First-principles data

Formula & Space group & System & Theory & Remark & Result \\
\hline
ordered ZnS0.4Te0.6 & R3m & -2.25% uniaxial strain along [1-100], other dimensions held & GGA-PBEsol & - & calculated smallest direct gap 0.209 eV \\
TaMo & Cmmm & +2.25% biaxial strain in the (100) plane & GGA-PBE & - & lattice constant a 3.178 Å; lattice constant b 4.766 Å; lattice constant c 4.583 Å; density 13.25 g/cm³; mean distance to the nearest neighbour 2.788 Å; shortest distance from Mo to its first shell of neighbours 2.788 Å \\
Ag2Pb & P6/mmm & - & GGA-PBE & - & density 10.40 g/cm³; mean distance to the nearest neighbour 2.957 Å; lattice constant a 4.863 Å; lattice constant c 3.295 Å; mean distance from the Pb site to its 14 nearest neighbours 3.261 Å \\
Mn7Co & Cmmm & - & MACE-MPA-0 (machine-learned potential) & without LO-TO splitting & highest zone-center phonon frequency 217 cm-1 \\
potassium hexafluoroiridate(IV) & P-3m1 & - & MACE-MPA-0 (machine-learned potential) & without LO-TO splitting & highest zone-center phonon frequency 548 cm-1 \\
orthorhombic perovskite sodium tantalum oxide & Pnma & at 8 GPa & GGA-PBEsol & - & lowest optical phonon at the zone centre (negative if imaginary) 65.89 cm⁻¹; mean electronic relative permittivity 5.320; long-wavelength refractive index (mean over directions) 2.307 \\
tetragonal BTO & P4mm & -1.2% uniaxial strain along [001] & rigid-ion Morse (force field) & doubtful & lowest optical phonon at the zone centre (negative if imaginary) 192.4 cm⁻¹ \\
HfMo2N3 & Cm & - & GGA-PBE & - & density of states within about 0.4 eV of the Fermi level 0.289 states/eV per atom \\